| Crystal | Space group | System | Method | Result |
|---|---|---|---|---|
| hexagonal Al<sub>3</sub>IrTi<sub>2</sub> | No. 194 | - | DFT-r2SCAN | incompressibility 152 GPa |
| Ti4CN2 | Cmcm | (130) surface | DFT-r2SCAN | work function φ 3.38 eV |
| (110) cubic CdPdSb surface | No. 216 | - | DFT-r2SCAN | specific surface energy 0.79 J/m^2 |
| (010) orthorhombic MgBaH<sub>4</sub> surface | No. 63 | - | DFT-r2SCAN | valence band maximum below the vacuum level 5.18 eV |
| orthorhombic V<sub>2</sub>NbO<sub>6</sub> | No. 38 | - | r2SCAN+U | shear modulus G 101 GPa; E-modulus 258 GPa |
| Nb6V3Ni3C2 | Imm2 | - | DFT-r2SCAN | shear modulus G 121 GPa; E-modulus 309 GPa |
| calcium monoaluminate-II | - | - | DFT-HSE06 | calculated lowest direct bandgap 6.30 eV |
| orthorhombic PdK<sub>2</sub>As<sub>2</sub> | No. 63 | - | DFT-r2SCAN | magnetization M 0.00 Bohr magnetons per atom |